First-principles data

## NbWS2Se2 (P3m1, #156), neutral Nb vacancy (next to 6 Se), 48-atom cell, μ_i = μ_i(pure element)
rVV10 results
formation enthalpy: 3.37 eV